amorphous In-Ga-Zn oxide (In:Ga:Zn = 3:2:1), In atom (neighbours O at 2.08, 2.10, 2.15, 2.15 and 2.18 Å; nearest metal Ga at 3.05 Å; 4.96 Å from the defect) at an O vacancy holding one H (charge 0; as H on metal; the missing O was bonded to 1 In, 1 Ga and 2 Zn; nearest metals Zn at 1.9 Å, Ga at 1.9 Å, Zn at 2.4 Å, In at 2.4 Å and Ga at 2.6 Å); HSE06 on r2SCAN geometries (remark: a learned potential made the glass; this form is never the stable one in HSE06); local s spin magnetization inside the PAW sphere 0.001 electrons; atomic p spin population (PAW sphere) 0.001 electrons; on-site d spin population (PAW sphere) 0.001 electrons